crystal, symmetry, case, theory, remark, E − E(C222 ordering) [meV/atom]
ordered CaAl1.5Ga2.5, #38, -, r2SCAN, doubtful, 65.85
Ta2Ni3PdAu2, Ibam, Ibam order with 25% unlike pairs, HISS, doubtful: it includes the strain energy of another functional's geometry, -35.61
In2Ga3AlAs6, C2, C2 order with 36% unlike pairs, r2SCAN, -, -1.485